Computed values

When Fe3Pt4Ni5 (Amm2) ((010) in-plane biaxial strain of +4.5%) is calculated with PET-OMat-S (machine-learned potential), the V/N is 13.6 Å3/atom.